First-principles data

r²SCAN gives W_La (site 1 of 2) in cubic lanthanum oxide [Ia-3] (site fraction 1/16) a substitution energy of 7.03 eV.
MACE-MPA-0 (machine-learned potential) gives Bi_As (site 2 of 2) in monoclinic In7P2As2Sb3 [Cm] (site fraction 1/6) a substitution energy of 0.70 eV.
rev-vdW-DF2 gives Mo_Si in FeSi-type ruthenium monosilicide (site fraction 1/16) (remark: doubtful: it includes the strain energy of another functional's geometry) a substitution energy of 2.02 eV.
PET-OMAD-S (machine-learned potential) predicts that Sb_Nb in a sheet of niobium oxide dibromide (site fraction 1/8) has a substitution energy of 3.65 eV.